Pt2Si3 (space group P63/mmc), neutral Pt-on-Si antisite (4-fold site), 30-atom cell, Pt-rich | PBE (remark: doubtful: it includes the strain energy of another functional's geometry) | ΔEf: -0.26 eV
Ga2TeSe, neutral Ga vacancy (next to 1 Ga and 3 Se) in a sheet, 64-atom cell, from the pure elements | PBE+D3 (remark: doubtful: it includes the strain energy of another functional's geometry) | ΔEf: 2.35 eV
Mg3SSeTe (space group P3m1), neutral Te vacancy, 54-atom cell, from the pure elements | WC (remark: doubtful: it includes the strain energy of another functional's geometry) | ΔEf: 2.64 eV
Al7P3As2Sb2 (space group R3m, #160), neutral Sb-site vacancy (V_Sb) (site 1 of 2), 56-atom cell, chemical potentials of the pure elements | optB88-vdW (remark: doubtful: it includes the strain energy of another functional's geometry) | ΔEf: 2.31 eV
MgInAlO4 (space group R3m, #160), neutral O-site vacancy (V_O) (next to 3 In and 1 Mg), 28-atom cell, chemical potentials of the pure elements | SevenNet-0 (machine-learned potential) | ΔEf: 5.13 eV
In4TeSe2S (space group P3m1, #156), neutral Se-on-S antisite (Se_S) (site 1 of 2), 48-atom cell, chemical potentials of the pure elements | SevenNet-0 (machine-learned potential) (remark: doubtful: it includes the strain energy of another functional's geometry) | ΔEf: 0.01 eV
cubic K2SiF6, neutral H interstitial (H_i), 36-atom cell, chemical potentials of the pure elements | LDA | ΔEf: 2.69 eV
Zr2N2S (space group P63/mmc), neutral Zr interstitial, 40-atom cell, from the pure elements | PBEsol | ΔEf: 3.83 eV
GeCr2SiSe6, neutral Cr vacancy in a sheet, 30-atom cell, from the pure elements | MACE-MPA-0 (machine-learned potential) | ΔEf: 2.19 eV
thortveitite (Sc2Si2O7) (space group C2/m, #12), neutral Sc-site vacancy (V_Sc), 33-atom cell, chemical potentials of the pure elements | PBEsol | ΔEf: 14.43 eV
Ba2As2Se5 (space group P21, #4), neutral interstitial Ba (Ba_i), 36-atom cell, chemical potentials of the pure elements | PBEsol (remark: doubtful: it includes the strain energy of another functional's geometry) | ΔEf: -1.73 eV
HfMoN2 (space group P3, #143), neutral Mo-site vacancy (V_Mo) (3-fold site), 36-atom cell, chemical potentials of the pure elements | r2SCAN | ΔEf: 3.89 eV
SnSi3Ge4 (space group I212121, #24), neutral Ge-site vacancy (V_Ge) (next to 2 Si and 2 Sn), 32-atom cell, chemical potentials of the pure elements | LDA (remark: doubtful: it includes the strain energy of another functional's geometry) | ΔEf: 2.58 eV
TaNb2CN2 (space group Immm, #71), neutral Nb-site vacancy (V_Nb), 30-atom cell, chemical potentials of the pure elements | MACE-MPA-0 (machine-learned potential) | ΔEf: 0.91 eV
HgCd3S3Se (space group P3m1, #156), neutral Cd-site vacancy (V_Cd) (next to 4 S), 32-atom cell, chemical potentials of the pure elements | PBEsol (remark: doubtful) | ΔEf: 3.70 eV
PbSiC2 (space group P3m1), neutral Si-on-C antisite (site 6 of 6), 36-atom cell, from the pure elements | MACE-MPA-0 (machine-learned potential) | ΔEf: -0.37 eV
VTaSe4 (space group P-6m2, #187), neutral vanadium-site vacancy (v_V), 24-atom cell, chemical potentials of the pure elements | PET-OMat-S (machine-learned potential) (remark: doubtful: it includes the strain energy of another functional's geometry) | ΔEf: 3.80 eV
β-AgMgSb (space group P4/nmm, #129), neutral Ag-site vacancy (V_Ag), 24-atom cell, chemical potentials of the pure elements | PBE (remark: doubtful) | ΔEf: 0.23 eV
wurtzite GaAs (space group P63mc), neutral Ga vacancy, 36-atom cell, As-rich | PBE+D3 (remark: doubtful: it includes the strain energy of another functional's geometry) | ΔEf: 2.26 eV
HgCdSTe (space group P-4m2, #115), neutral Te-site vacancy (V_Te) (next to 4 Hg), 32-atom cell, chemical potentials of the pure elements | r2SCAN | ΔEf: 1.15 eV
Y3Sc2GaN6 (space group P3m1, #156), neutral Sc-on-Y antisite (Sc_Y) (site 3 of 3), 36-atom cell, chemical potentials of the pure elements | LDA (remark: doubtful: it includes the strain energy of another functional's geometry) | ΔEf: -0.28 eV
Sc2O3 (space group R-3c, #167), neutral interstitial O (O_i), 40-atom cell, O-rich growth conditions | MACE-MPA-0 (machine-learned potential) | ΔEf: 1.16 eV
W3MoS8 (space group P-6m2, #187), neutral S-site vacancy (V_S) (site 2 of 4), 48-atom cell, chemical potentials of the pure elements | rVV10 | ΔEf: 3.25 eV
delafossite CuScO2 (space group R-3m, #166), neutral Cu-site vacancy (V_Cu), 28-atom cell, chemical potentials of the pure elements | PBE (remark: doubtful: it includes the strain energy of another functional's geometry) | ΔEf: 1.12 eV